Simulation summary

We ran HSE06 on a neutral Li interstitial in In3Ga5P8 (Amm2) (32-atom cell, from the pure elements) (remark: doubtful: it includes the strain energy of another functional's geometry) and found that its defect formation energy is 0.83 eV.
When a neutral sulfur vacancy defect in hexagonal Ca3STe2 (P63/mmc) (36-atom cell, μ_i = μ_i(pure element)) is calculated with HSE06, the defect formation energy is 5.01 eV.
When a neutral Sb-on-As antisite in InGaAsSb (Pmn21) (32-atom cell, from the pure elements) is calculated with r2SCAN+SOC (remark: doubtful: it includes the strain energy of another functional's geometry), the defect formation energy is 0.33 eV.
We ran r2SCAN-L on a neutral copper interstitial defect in rhombohedral Sn3CdSe4 (R-3m) (32-atom cell, μ_i = μ_i(pure element)) (remark: doubtful: it includes the strain energy of another functional's geometry) and found that its defect formation energy is 1.22 eV.
We ran MACE-MPA-0 (machine-learned potential) on a neutral S vacancy (site 2 of 2) in La4GeAsS2 (P2/m) (32-atom cell, from the pure elements) and found that its defect formation energy is 4.54 eV.
When a neutral boron vacancy defect (site 2 of 5) in orthorhombic LiB6C (Amm2) (64-atom cell, μ_i = μ_i(pure element)) is calculated with PET-OMat-S+D3(BJ) (machine-learned potential), the defect formation energy is 4.97 eV.
We ran rev-vdW-DF2 on a neutral carbon vacancy defect in tetragonal CuBa4NaC2O10 (I-42m) (36-atom cell, μ_i = μ_i(pure element)) (remark: doubtful: it includes the strain energy of another functional's geometry) and found that its defect formation energy is 6.46 eV.
When a neutral tellurium vacancy defect (next to 2 Hg and 2 Zn) in orthorhombic Zn2HgPbTe4 (Pmm2) (32-atom cell, μ_i = μ_i(pure element)) is calculated with HSE06, the defect formation energy is 2.09 eV.
When a neutral Te vacancy (site 1 of 3) in Zn8SSeTe6 (Pmm2) (32-atom cell, from the pure elements) is calculated with LDA (remark: doubtful: it includes the strain energy of another functional's geometry), the defect formation energy is 4.08 eV.
When a neutral fluorine vacancy defect (site 4 of 8) in monoclinic Zn3CaF8 (Cm) (36-atom cell, μ_i = μ_i(pure element)) is calculated with SevenNet-l3i5 (machine-learned potential), the defect formation energy is 4.18 eV.
When a neutral O interstitial in Sc2HfZr4Ti (P4/mmm) (32-atom cell, from the pure elements) is calculated with HSE06 (remark: doubtful: it includes the strain energy of another functional's geometry), the defect formation energy is -6.13 eV.
When a neutral Si vacancy in In2GeSiO7 (Cm) (44-atom cell, from the pure elements) is calculated with r²SCAN, the defect formation energy is 13.71 eV.
When a neutral Pt-on-Zr antisite (site 1 of 2) in Zr2SnPtSe8 (P3m1) (36-atom cell, from the pure elements) is calculated with rVV10, the defect formation energy is 3.69 eV.
When a neutral indium vacancy defect (site 1 of 5) in rhombohedral Al3In5As4Sb4 (R3m) (64-atom cell, μ_i = μ_i(pure element)) is calculated with r²SCAN (remark: doubtful), the defect formation energy is 3.59 eV.
We ran PET-OMat-S (machine-learned potential) on a neutral Pd-on-Ag antisite in PdAgCu4Sn2 (Pm) (32-atom cell, from the pure elements) and found that its defect formation energy is -0.84 eV.
We ran r2SCAN+SOC on a neutral sulfur vacancy defect (site 5 of 5) in monoclinic Zn6S5Se (Pm) (24-atom cell, μ_i = μ_i(pure element)) (remark: doubtful: it includes the strain energy of another functional's geometry) and found that its defect formation energy is 4.09 eV.
When a neutral boron interstitial defect in tetragonal Ni2PdWGe2 (P4mm) (24-atom cell, μ_i = μ_i(pure element)) is calculated with r²SCAN, the defect formation energy is 0.95 eV.
When a neutral cadmium-on-phosphorus antisite in tetragonal CdPt5P (P4/mmm) (28-atom cell, μ_i = μ_i(pure element)) is calculated with PBEsol+SOC (remark: doubtful: it includes the strain energy of another functional's geometry), the defect formation energy is 3.39 eV.
When a neutral carbon vacancy defect (next to 3 Ti and 3 W) in rhombohedral WTi4C4N (R-3m) (40-atom cell, μ_i = μ_i(pure element)) is calculated with MACE-MPA-0 (machine-learned potential), the defect formation energy is 0.07 eV.
When a neutral Ta-on-Zr antisite in ZrTa2 (Fd-3m) (24-atom cell, Zr-rich) is calculated with PBEsol, the defect formation energy is 0.12 eV.
When a neutral Mo interstitial in HfMoN2 (P-6m2) (32-atom cell, from the pure elements) is calculated with PBEsol, the defect formation energy is 4.39 eV.
When a neutral platinum-on-sulfur antisite in a sheet of PtS2 (36-atom host supercell, S-rich regime) is calculated with revTPSS (remark: doubtful: it includes the strain energy of another functional's geometry), the defect formation energy is 3.20 eV.
When a neutral niobium vacancy defect (site 5 of 7) in orthorhombic ordered Ta0.0625Nb0.9375 (Cmmm) (32-atom host supercell, Nb-rich regime) is calculated with HSE06 (remark: doubtful: it includes the strain energy of another functional's geometry), the defect formation energy is 3.23 eV.
We ran MACE-MPA-0 (machine-learned potential) on a neutral gallium vacancy defect (4-fold site) in hexagonal Ga6Rh4Sr (P-6m2) (33-atom cell, μ_i = μ_i(pure element)) and found that its defect formation energy is 1.82 eV.